Calculated properties

* 4H-SiC (P63mc), Ni on Si's site, 4H polytype, charge 0, spin 1, on the hexagonal site of Si, about Cs symmetry, nucleus: Ni with 4 C at 1.95 to 1.97 Å, part of the defect and with the most spin: PBEsol on HSE06 geometries (remark: transition-metal guests' couplings missed their lab check; the orbital term is left out, and may be large) axial nickel-61 hyperfine coupling constant b (convention A∥ = a + 2b) -20.5 MHz